Formula & Case & Functional & Remark & Ground-state intrinsic atomic orbital (IAO) charge on the silicon atom [e] \\
\hline
SiO$_2$ film on the Si(111) substrate & Si atom (bonded to 4 O at 1.58 to 1.75 Å; 2.3 Å from the defect's centre; 2.5 Å into the amorphous SiO2 from the interface) at interstitial H (charge +1; 1.2 Å into the amorphous SiO2 from the interface) in a stack & HSE & one small model of the interface; a lower structure may be missing & 1.84 \\
HfSiO$_4$ film on the Si(001) substrate & Si atom (bonded to 4 Si at 2.32 to 2.40 Å; 1.8 Å into the Si from the interface) in a stack & HSE & one small model of the interface & -0.16 \\
SiO$_2$/4H-SiC (polar faces, model 4) & Si atom (bonded to 4 C at 1.85 to 1.89 Å; 1.9 Å from the defect's centre; 1.4 Å into the 4H-SiC from the interface at the C face (000-1) of 4H-SiC) at a C dangling bond (backed by three Si) (charge 0; spin moment 1 μB; 0.9 Å into the 4H-SiC from the interface at the C face (000-1) of 4H-SiC) in a stack & HSE & one small model of the interface & 1.07 \\